| formula | symmetry | functional | remark | Fermi velocity averaged over the Fermi surface [10⁵ m/s] |
|---|---|---|---|---|
| rhombohedral PbZrCSe | R3m | LDA | - | 2.559 |
| trigonal In<sub>2</sub>NP | P-3m1 | PBEsol | doubtful | 7.040 |
| WAs2 | I4/mmm | LDA | doubtful | 5.324 |
| Li3Ag | I4/mmm | r²SCAN | doubtful | 8.231 |